DFT (r2SCAN) gives a Zn atom (bonded to 5 O; 3.64 Å from the defect) at an O vacancy with one H 3.9 Å away (charge -1; as H on metal; the missing O was bonded to 1 In and 2 Ga; the metals nearest to the vacant site are In at 1.4 Å, Ga at 1.7 Å, Zn at 2.2 Å, Ga at 2.8 Å and Zn at 3.6 Å) in amorphous In-Ga-Zn oxide (In:Ga:Zn = 1:2:1) (remark: such values missed their lab check; a learned potential made the glass; metals trap two of the electrons, and in HSE06 such forms are almost never as stable as charge +1) a ⁶⁷Zn quadrupole coupling constant (C_Q) of -23.3 MHz and a quadrupolar asymmetry of 0.82.